Computed values

Crystal & Symmetry & Case & Functional & Remark & Result \\
\hline
Ti2PtS2Se4 & P3m1 & - & hybrid DFT (HSE06) & doubtful: it includes the strain energy of another functional's geometry & E_f -1.01 eV per atom \\
Rb2PdTe2 & Immm & - & vdW-DF-C09 & - & average volume per atom 34.0 Å^3/atom \\
B2NP & P3m1 & +2% biaxial strain in the (10-10) plane & N12 & without LO-TO splitting & maximum zone-center phonon frequency (no LO-TO splitting) 911 1/cm \\
BeZnHgTe3 & Cc & - & DFT (r2SCAN) & - & harmonic mean of the directional hole effective masses 0.272 m₀ \\
PtAu & Pmmn & - & DFT-PBEsol & - & average volume per atom 16.0 Å^3/atom \\
ZnIn2Te2Se2 & C2 & - & LAK & - & calculated minimum vertical band gap 1.361 eV \\
Zr2Co2Ag & Immm & (001) biaxial strain, ε = +1.5% & DFT (r2SCAN) & without LO-TO splitting & maximum zone-center phonon frequency (no LO-TO splitting) 296 1/cm \\
Sr2PtAl2Ga & P-6m2 & - & BLYP & - & E_f -0.83 eV per atom \\